Computed values

PBEsol predicts that P substituting for C (next to 1 Si and 3 Ti) in TiSiC2 (P63mc) (1 in 16) (remark: doubtful: the moment doesn't fit the electron count, so bands are partly filled on this k-mesh) has a total magnetic moment per cell of 0.874 Bohr magnetons and a maximum site-projected spin moment of 0.211 Bohr magnetons. PBEsol predicts that Sb substituting for S in Ga4Te2SeS (P3m1) (1 in 4) (remark: doubtful) has a total magnetic moment per cell of 0.000 Bohr magnetons and a maximum site-projected spin moment of 0.000 Bohr magnetons. PBEsol predicts that P substituting for Te in Hg5S4Te (I-4m2) (1-in-5 replacement) (remark: doubtful) has a total magnetic moment per cell of 0.244 Bohr magnetons and a maximum site-projected spin moment of 0.026 Bohr magnetons. r²SCAN+rVV10 predicts that Br substituting for S in CsCrS2 (R-3m) (1-in-14 replacement) has a total magnetic moment per cell of 22 Bohr magnetons and a maximum site-projected spin moment of 3.053 Bohr magnetons. HSEsol predicts that neutral H at an interstitial site in GaAl3N4 (Pmc21) (supercell of 32 atoms) (remark: doubtful) has a total magnetic moment per cell of 0.500 Bohr magnetons and a maximum site-projected spin moment of 0.167 Bohr magnetons. PBE predicts that a neutral C interstitial in VF2 (P42/mnm) (24-atom cell) has a total magnetic moment per cell of 20 Bohr magnetons. PBE gives Pb substituting for In in InAlGa2O6 (R3) (1 in 4) a total magnetic moment per cell of 0.926 Bohr magnetons and a maximum site-projected spin moment of 0.132 Bohr magnetons. PBE+D3(BJ) gives a neutral Mo vacancy in WMoS4 (P-6m2) (24-atom supercell at +3% (0001) epitaxial strain) (remark: doubtful: the moment doesn't fit the electron count, so bands are partly filled on this k-mesh) a total magnetic moment per cell of 1.796 Bohr magnetons and a maximum site-projected spin moment of 0.259 Bohr magnetons. r2SCAN predicts that Se substituting for Br in Mg2VBr6 (P-31m) (16.7% Se doping) has a total magnetic moment per cell of 2 Bohr magnetons and a maximum site-projected spin moment of 2.281 Bohr magnetons. PBEsol gives vanadium substituting for Cr in Li2CrO4 (lithium chromate) (Cmcm) (25% V doping) a total magnetic moment per cell of 0.983 Bohr magnetons and a maximum site-projected spin moment of 0.201 Bohr magnetons. PBEsol gives Si substituting for P in a sheet of Fe2PCl (11.1% Si doping) (remark: doubtful: differences from other cells or methods may come from unequal k-meshes, smearings or other settings) a total magnetic moment per cell of 40.18 Bohr magnetons and a maximum site-projected spin moment of 2.145 Bohr magnetons. PBEsol predicts that a neutral native P interstitial in Mg3P2 (magnesium phosphide) (P-3m1) (supercell of 30 atoms) (remark: doubtful) has a total magnetic moment per cell of 0.381 Bohr magnetons and a maximum site-projected spin moment of 0.046 Bohr magnetons. PBEsol gives Sb substituting for Si in β-silicon nitride (P63/m) (1-in-12 replacement) (remark: doubtful) a total magnetic moment per cell of 0.500 Bohr magnetons and a maximum site-projected spin moment of 0.133 Bohr magnetons. PBE predicts that P substituting for S in KAuS (Cmcm) (1-in-8 replacement) has a total magnetic moment per cell of 1 Bohr magnetons and a maximum site-projected spin moment of 0.693 Bohr magnetons. LDA predicts that a neutral native Zr interstitial in ZrPCl (P3m1) (27-atom supercell at +0.8% (0001) epitaxial strain) (remark: doubtful) has a total magnetic moment per cell of 0.000 Bohr magnetons. PBE+D3(BJ) gives P substituting for S (next to 3 Hf) in HfZrS4 (P-3m1) (under +1.5% of biaxial strain in the (0001) plane, 1 in 16) (remark: doubtful) a total magnetic moment per cell of 0.307 Bohr magnetons and a maximum site-projected spin moment of 0.054 Bohr magnetons. HSE06 gives Nb substituting for Ti in Ba2ZrTiO6 (Fm-3m) (1 in 4) (remark: doubtful) a total magnetic moment per cell of 0.500 Bohr magnetons and a maximum site-projected spin moment of 0.103 Bohr magnetons. PBEsol predicts that As substituting for O in HfSiO4 (hafnium silicate) (I41/amd) (1-in-24 replacement) has a total magnetic moment per cell of 1 Bohr magnetons and a maximum site-projected spin moment of 0.359 Bohr magnetons. PBEsol gives a neutral In vacancy (site 4 of 4) in In7As6Sb (I-4m2) (supercell of 28 atoms) (remark: doubtful) a total magnetic moment per cell of 0.087 Bohr magnetons and a maximum site-projected spin moment of 0.010 Bohr magnetons. PBE+D3(BJ) predicts that neutral antisite Se on the W sublattice in WMoSSe3 (P3m1) (24-atom supercell at -2% (0001) epitaxial strain) has a total magnetic moment per cell of 0.088 Bohr magnetons and a maximum site-projected spin moment of 0.037 Bohr magnetons. r²SCAN+rVV10 predicts that a neutral Cr vacancy in CrPS4 (C2/m) (36-atom cell) has a total magnetic moment per cell of 12 Bohr magnetons and a maximum site-projected spin moment of 2.702 Bohr magnetons. r²SCAN+D3(BJ)-ATM gives a neutral Zn vacancy in Mg3Zn2O5 (R-3m) (40-atom cell) a total magnetic moment per cell of 2 Bohr magnetons and a maximum site-projected spin moment of 0.280 Bohr magnetons. r2SCAN predicts that a neutral Sn vacancy (site 5 of 11) in Os3Sn15O14 (Cm) (supercell of 32 atoms) has a total magnetic moment per cell of 2 Bohr magnetons and a maximum site-projected spin moment of 0.322 Bohr magnetons. LAK predicts that Bi substituting for Sn in Sn3SiO8 (R-3) (1 in 6) has a total magnetic moment per cell of 0.968 Bohr magnetons and a maximum site-projected spin moment of 0.141 Bohr magnetons.